Computed values

PBEsol run on intermetallic CuAl2 (space group I4/mcm), substitutional Fe on the Al site (Fe_Al) (remark: not checked against measurements) finished: formation energy relative to the most stable Fe site in the extreme Cu-rich limit, where a native defect has zero formation energy = 0.64 eV, formation energy relative to the most stable Fe site in the extreme Al-rich limit, where a native defect has zero formation energy = 1.97 eV, ΔEf relative to the most stable Fe site (midpoint chemical potentials) = 1.31 eV
PBEsol run on cobalt silicide (CoSi2) (space group Fm-3m), Fe interstitial (Fe_i) (remark: not checked against measurements) finished: formation energy relative to the most stable Fe site in the extreme Co-rich limit, where a native defect has zero formation energy = 0.00 eV, formation energy relative to the most stable Fe site in the extreme Si-rich limit, where a native defect has zero formation energy = 0.21 eV, ΔEf relative to the most stable Fe site (midpoint chemical potentials) = 0.00 eV